{"formula": "CsCuSe", "sg": "Cmcm", "case": "uniaxially strained by +2.4% along [100]", "xc": "PBE0+SOC", "theoretical minimum vertical band gap [eV]": 3.383, "E(ε) − E(0) [meV per atom]": 1.076, "uniaxial stress σ (positive in tension) [GPa]": 0.383}
{"formula": "Mg₅S₃SeTe", "sg": "Imm2", "case": "pressurized to 0.5 GPa", "xc": "r2SCAN0", "theoretical minimum vertical band gap [eV]": 3.855}
{"formula": "AgNO3", "sg": "R-3c", "xc": "DD-RSH-CAM", "theoretical minimum vertical band gap [eV]": 6.499}
{"formula": "Sc2InGaN4", "sg": "P2/m", "case": "+2.4% biaxial strain in the (001) plane, other dimensions held", "xc": "r²SCAN", "theoretical minimum vertical band gap [eV]": 2.230}
{"formula": "CsMg4Sb3", "sg": "P4/mmm", "case": "at 2 GPa", "xc": "EV93", "theoretical minimum vertical band gap [eV]": 1.065}
{"formula": "MgPbS₃Sn", "sg": "P3m1", "xc": "HSE03", "theoretical minimum vertical band gap [eV]": 0.755}
{"formula": "AlB₆N₄P₃", "sg": "R3m", "xc": "HSE", "theoretical minimum vertical band gap [eV]": 2.011}
{"formula": "HfSSe₅Ti₂", "sg": "P3m1", "xc": "HSE06+D3(BJ)", "remark": "doubtful", "theoretical minimum vertical band gap [eV]": 0.662}
{"formula": "silicon monotelluride (SiTe)", "sg": "Cmc2₁", "case": "biaxial ε_∥ = -1%, (010) plane", "xc": "MN12-SX", "theoretical minimum vertical band gap [eV]": 1.234}
{"formula": "CdMgSSe", "sg": "P3m1", "case": "(0001) biaxial strain, ε_∥ = +3%, ε_⊥ = 0", "xc": "M05-2X", "theoretical minimum vertical band gap [eV]": 4.389}
{"formula": "BaYAuTe3", "sg": "P21/m", "xc": "TASK", "theoretical minimum vertical band gap [eV]": 1.169}
{"formula": "La₂O₅Pd₂", "sg": "P4₂/m", "case": "sheared by +3% between the [001] and [110] axes", "xc": "GGA-PBEsol", "theoretical minimum vertical band gap [eV]": 1.378}